Calculated properties

Crystal & Symmetry & System & Theory & Remark & Result \\
\hline
vitreous Si4O5N2 & - & reaction Si-O + HF → Si-F + H-O of one molecule with one Si-O bond, at one 1.65 Å bond picked for a low product, with the attacked Si bonded to 2 O and 2 N, and the leaving O to 2 Si at an angle of 91° to the bond & PBE0-D3(BJ) on r²SCAN+rVV10 geometries & the same calculation in r2SCAN+rVV10 missed its lab check on reaction energies; a learned potential made the glass; the attacked bond doesn't fully break & reaction energy (from the free gas and the empty glass, negative if favourable) -1.49 eV \\
otherwise H-covered Si(001)-2×1 under −3.0% in-plane strain & - & reaction Cl* + H* → HCl(g) (recombinative desorption) at the two atoms of one dimer (Si-Cl and Si-H), 2.22 nm² cell & transition-state theory on rev-vdW-DF2//r²SCAN+rVV10 & r2SCAN+rVV10 missed its lab check on barriers; the products lie above the transition state; the saddle may be that of another motion & log10 of the rate constant of crossing the barrier in s⁻¹ (400 °C) -4.2; log10 of the rate constant of crossing the barrier in s⁻¹ (600 °C) 0.2; log10 of the rate constant of crossing the barrier in s⁻¹ (800 °C) 2.9; log10 of the rate constant of crossing the barrier in s⁻¹ (1000 °C) 4.8 \\
reaction of SiHCl3 with HCOOH to form SiHCl2OCHO and HCl in the gas phase & - & - & ωB97X-D3(BJ) & - & reaction entropy at 298 K and 1 bar -9.4 J/(mol K); zero-point contribution to the reaction enthalpy -11.0 kJ/mol \\
monoclinic hafnium oxide & - & S(O) defect, on the O site with 3 Hf neighbours at a mean 2.08 Å, net spin 0 μB at charge +6 and 1 μB at charge +5, in a metastable form at charge +6 & HSE06 hybrid DFT & it has rearranged away from the named sites; the same atoms are lower as another defect; one charge is never the lowest (negative U); an unsure charge correction; such values missed their lab check & relaxation energy (charge +6, from the geometry of charge +5) 2.18 eV; relaxation energy (charge +5, from the geometry of charge +6) 2.69 eV \\
adsorbate-free hexagonal La2O3(0001) & - & Cl atom (bonded to 3 La of the surface) of the adsorbed product of the step HfCl4 → HfCl3* + Cl*, coverage 0.83 per nm² & r²SCAN ΔSCF on r²SCAN+rVV10 geometries & its lab check passed, but had no case like this; the product may have lower forms; a little less sure, as it converged slowly & core-level Cl 2p3/2 binding energy (from the vacuum level of the adsorbate-free surface, calibrated to one measured line) 202.44 eV \\
H_i in a-Ga-Zn-O (Ga:Zn = 1:2) & - & 156-atom sample no. 5, Fermi level at the conduction band minimum, against ½H2 & HSE06 hybrid DFT & a learned potential made the glass; the activation energy is too high, to judge by measurements & lowest formation energy plus long-range migration barrier (charge +1) 0.87 eV \\
C migration along the fcc Rh Σ11 (113)[1-10] symmetric tilt GB & - & - & RPBE & the same calculation in r2SCAN missed its lab check & segregation energy from its most stable site in bulk Rh (negative if bound) -0.22 eV \\
chromium–barium neutral-atom pair in isolation & - & lowest electronic state found, relative to the separate atoms & scalar-relativistic PBE0 & not checked against measurements & interaction energy (0.7 Å apart) 643.6 eV; interaction energy (0.8 Å apart) 402.8 eV; interaction energy (0.9 Å apart) 254.1 eV; interaction energy (1 Å apart) 159.2 eV; interaction energy (1.1 Å apart) 103.0 eV; interaction energy (1.2 Å apart) 68.07 eV \\
Co(C2H5)Cl* dissociation to Co(C2H4)Cl* + H* on the CoAl(110) surface exposing both Al and Co & - & - & r²SCAN+rVV10//rev-vdW-DF2 & the same calculation in rev-vdW-DF2 missed its lab check; the energy of spin polarization is rev-vdW-DF2's; the program warned about an electronic state; may be too high, as its change with spin is borrowed; the barrier may be too low, as DFT didn't follow the whole path; the slab's lower magnetic state isn't used & activation barrier from the adsorbed reactant 0.15 eV \\
lithium–niobium neutral-atom pair in isolation & - & lowest electronic state found & scalar-relativistic r²SCAN & - & energy of the next electron configuration found above the lowest (1.5 Å apart) 0.52 eV; energy of the next electron configuration found above the lowest (1.6 Å apart) 0.72 eV; energy of the next electron configuration found above the lowest (1.8 Å apart) 0.63 eV; energy of the next electron configuration found above the lowest (2 Å apart) 0.48 eV; energy of the next electron configuration found above the lowest (2.2 Å apart) 0.32 eV \\
cristobalite-like germanium diselenide & I-42d, #122 & Si(Se) defect & r²SCAN+rVV10 with HSE06 band edges & a charge may not be stable & transition level above valence band (-1/-2) 1.47 eV; transition level below conduction band (-1/-2) 0.91 eV \\
amorphous SiO2 with 4.1 OH per nm² & - & reaction O-H* + Hf(MeCp)2Me(OMe) → O-Hf(MeCp)2Me* + MeOH (Hf(MeCp)2Me(OMe) = methoxo(methyl)bis(methylcyclopentadienyl)hafnium) at a full inhibitor layer of trimethoxy(propyl)silane (bound by Si(nPr)(OMe)3 + H* → SiC5H13O2* + CH4O; 2.8 per nm²), 1.45 nm² cell & rev-vdW-DF2//r²SCAN+rVV10 & not checked against measurements; from a constrained structure, not a true saddle; one patch of a glass that a learned potential made; the slab has a lower form & transition-state energy (relative to the separated reactants) 3.90 eV; activation barrier (from the adsorbed state) 4.56 eV; shift of the transition-state energy by the inhibitor (inhibited less uninhibited surface, each at its best site) 4.63 eV \\
gaseous BCl2(NCO) & - & - & PBE0-D3(BJ) & - & B-Cl distance (centre to ligand) 1.743 Å; B-N distance (centre to ligand) 1.405 Å; intrinsic atomic orbital charge on the central B 0.29 e; Bader charge on the central B 2.17 e \\
W & Im-3m & randomly placed interstitial H atoms, 3.0 per 100 lattice sites & DFT (PBEsol) & - & shortest distance from H to the nearest H 2.72 Å; shortest distance from H to the nearest W 1.82 Å; shortest distance from W to the nearest W 2.64 Å \\
GaSb (gallium antimonide) & - & N(i) defect & r²SCAN+rVV10 & a lower state may be missing & unpaired electrons (charge 0) 1; unpaired electrons (charge -1) 0.0 \\
zinc-blende silicon carbide & - & Cr(Si) defect, charge +2, no free-carrier scattering, 1e20 defects/cm³ & r²SCAN + T-matrix and Boltzmann transport & this method missed its lab check on dopants that give free carriers; the defect's scattering is probably a little low & mean phonon-defect scattering rate (2 THz) 0.17 ns⁻¹; mean phonon-defect scattering rate (3 THz) 0.92 ns⁻¹; mean phonon-defect scattering rate (4 THz) 3.2 ns⁻¹; mean phonon-defect scattering rate (6 THz) 27 ns⁻¹; mean phonon-defect scattering rate (8 THz) 130 ns⁻¹; mean phonon-defect scattering rate (12 THz) 93 ns⁻¹ \\
Au_n cluster (n = 2) adsorbed on a 1T-phase HfS2 monolayer & - & lowest form found, unreacted with the surface & rev-vdW-DF2 & the same calculation in r2SCAN+rVV10 missed its lab check; rests on an intact structure that is metastable against reacting with the surface & binding energy per atom against isolated adatoms (positive if bound) 0.68 eV; energy to detach one atom as an isolated adatom 1.35 eV \\
wurtzite ZnO with Mg on 50% of the cation sites & - & stress-free, one quasi-random Zn24Mg24O48 cell, single domain & DFT (PBEsol) & not checked against measurements & piezoelectric constant e33 1.48 C/m²; piezoelectric constant e31 -0.64 C/m²; piezoelectric constant e15 -0.45 C/m²; piezoelectric constant e31,f of a clamped film -1.49 C/m² \\
reaction IrF3(g) → IrF2(g) + F(g) & - & - & B2GP-PLYP-D3(BJ)//ωB97X-D3(BJ) & not checked against measurements & bond dissociation energy at 0 K 3.04 eV \\
H at the Σ13 (31-40)[0001] symmetric tilt grain boundary in hcp Ru & - & one solute atom per 0.83 nm² & DFT (PBEsol) & only its sign in r2SCAN was checked against measurements & Rice-Wang change in the work of separation per solute atom (negative if embrittling) (solute left where the cleavage finds it) -0.56 eV \\
the gas-phase dissociative ionization e⁻ + Rh(PF3)4 → Rh(PF3)3⁺ + PF3 + 2 e⁻ & - & - & ωB97M-V//ωB97X-D3(BJ) & not checked against measurements & thermochemical threshold energy at 0 K 8.53 eV \\
the Si vacancy on Hf-terminated CuAl2-type Hf2Si(110) & - & top atoms shifted to the lowest form found in the cut's own cell & DFT (PBEsol) & not checked against measurements; this form of the face wouldn't be stable in equilibrium & effective formation energy (against the bulk, stoichiometric crystal at 300 °C) 1.35 eV \\
ZnInGaO4 (indium gallium zinc oxide) & R3m, #160 & La(In) defect & r2SCAN meta-GGA & this charge state isn't settled & distance from the La atom to its nearest neighbour, O (charge +1) 2.36 Å; displacement of the La atom from the lattice site (charge +1) 0.01 Å \\
gas-phase DEA reaction WOBr2 + e⁻ → WBr2⁻ + O & - & - & PBE0-D3(BJ)//ωB97X-D3(BJ) & not checked against measurements; a ground state's spin is unsure & thermochemical threshold energy at 0 K 5.43 eV \\